First-principles data

Formula, Symmetry, Case, Method, Result
Sn₅Ge₃Si₄, "Pm, #6", "Ga-on-Si substitution (next to 2 Ge and 2 Si), 1 in 8", HSE06, density of states within about 0.4 eV of the Fermi energy 0.111 states/eV per atom
Hf₃ZrO, "Pm-3m, #221", "N-on-O substitution, 25% N", r²SCAN+rVV10, density of states within about 0.4 eV of the Fermi energy 0.681 states/eV per atom
Zr₄PtCu, "P4/mmm, #123", "(110) facet, 7.0 Å film", optB88-vdW, work function Φ 4.04 eV
VNi₂Al, "P4/mmm, #123", "(110) facet, 3.7 Å film", LDA, net magnetic moment μ 0.18 Bohr magnetons per atom